{"compound": "orthorhombic Cs4H2FBr", "space_group": "Pmmm", "method": "HSE06", "remark": "doubtful", "direction-averaged hole mass mh (harmonic mean) [mₑ]": 0.887}
{"compound": "trigonal ordered Mg0.25Cd0.75S0.25Te0.75", "space_group": "P3m1", "method": "PBEsol", "direction-averaged hole mass mh (harmonic mean) [mₑ]": 0.229, "shear modulus (VRH average) [GPa]": 13.90, "isotropic Young's modulus in the Voigt–Reuss–Hill (VRH) scheme [GPa]": 37.60, "elastic tensor component C11 [GPa]": 62.46, "elastic tensor component C12 [GPa]": 34.87}
{"compound": "monoclinic Ag3ICl2Br6", "space_group": "C2/m", "method": "r2SCAN+D3(BJ)", "direction-averaged hole mass mh (harmonic mean) [mₑ]": 1.104}
{"compound": "triclinic ordered AgBTe0.25S0.25Se1.5", "space_group": "P1", "method": "TASK", "remark": "doubtful", "direction-averaged hole mass mh (harmonic mean) [mₑ]": 0.434}
{"compound": "trigonal ordered In0.25Ga0.75P0.75Sb0.25", "space_group": "P3m1", "method": "HISS+SOC", "remark": "doubtful: the gap is so narrow that the bands may be inverted", "direction-averaged hole mass mh (harmonic mean) [mₑ]": 0.186}
{"compound": "β-silver cadmium iodide", "space_group": "I-42m", "method": "HSE06", "direction-averaged hole mass mh (harmonic mean) [mₑ]": 0.621}
{"compound": "Si2Sb2Te3S3", "space_group": "P1", "method": "LMBJ", "direction-averaged hole mass mh (harmonic mean) [mₑ]": 0.677}
{"compound": "NaLiReI6", "space_group": "P312", "method": "r2SCAN+rVV10", "remark": "not the ground state", "direction-averaged hole mass mh (harmonic mean) [mₑ]": 1.301, "largest on-site spin moment [μ_B]": 2.321, "formation energy referenced to the P-31m phases of Li2ReI6 and Na2ReI6 [meV/atom]": 4.019}
{"compound": "tetragonal TiSiC2", "space_group": "P-4m2", "method": "PBEsol", "remark": "doubtful: the gap is so narrow that the bands may be inverted", "direction-averaged hole mass mh (harmonic mean) [mₑ]": 0.740}
{"compound": "Be2Zn2Te3S", "space_group": "Cm", "method": "LDA", "direction-averaged hole mass mh (harmonic mean) [mₑ]": 0.261}
{"compound": "tetragonal Ga2SeS4", "space_group": "I4/m", "method": "HLE17", "remark": "doubtful", "direction-averaged hole mass mh (harmonic mean) [mₑ]": 2.006}
{"compound": "hexagonal AgLaCdF6", "space_group": "P-6", "method": "HLE16", "remark": "doubtful", "direction-averaged hole mass mh (harmonic mean) [mₑ]": 7.327}
{"compound": "In2Al5GaP6Sb2", "space_group": "Cm", "method": "r2SCAN", "direction-averaged hole mass mh (harmonic mean) [mₑ]": 0.288, "formation energy referenced to the P3m1 phases of InGa3P3Sb and InAl3P3Sb [meV/atom]": 4.894}
{"compound": "tetragonal ordered Cs0.5Rb0.5MgP", "space_group": "P4mm", "method": "LDA", "remark": "doubtful", "direction-averaged hole mass mh (harmonic mean) [mₑ]": 0.747}
{"compound": "monoclinic ordered ZnGeSb1.5P0.5", "space_group": "C2", "method": "HSE06", "direction-averaged hole mass mh (harmonic mean) [mₑ]": 0.119, "formation energy referenced to the I-42d phases of ZnGeP2 and ZnGeSb2 [meV/atom]": 26.91}
{"compound": "CaMnF6", "space_group": "C2/m", "method": "r2SCAN", "remark": "doubtful", "direction-averaged hole mass mh (harmonic mean) [mₑ]": 5.775}